| compound | symmetry | case | method | E_form [eV] |
|---|---|---|---|---|
| Cu2Ge2WSe4S4 | P-42m | V_Cu[0] center, in the copper-rich limit | r²SCAN | 1.2 |